DFT results

1. Al4TeSeS2 (P1): PBEsol0 calculated direct band gap 2.682 eV
2. SrGe2I6 (#12), (001) biaxial strain, ε = -1%: B3LYP calculated direct band gap 3.541 eV
3. C12H12N2Te2 (P-1), +3% uniaxial strain along [001]: EV93 calculated direct band gap 1.621 eV
4. C10H4Cl4N2O2 (#15), at 4.5 GPa: DFT (r2SCAN) calculated direct band gap 2.761 eV
5. La2AgAs2O (#12), ε = +1.6% along [001], all other strain components zero: hybrid DFT (HSE06) calculated direct band gap 0.517 eV, ΔE vs. the undeformed cell 1.814 meV atom⁻¹, uniaxial stress (+ tensile, − compressive) 1.569 GPa
6. KInP2S7 (#5): r2SCANh calculated direct band gap 3.193 eV
7. Ag7Zr6F31 (#148), +1% [11-20] uniaxial strain: evGW0@r2SCAN calculated direct band gap 6.333 eV
8. Sr2HfPtO6 (#225), at 2.5 GPa: WC calculated direct band gap 2.045 eV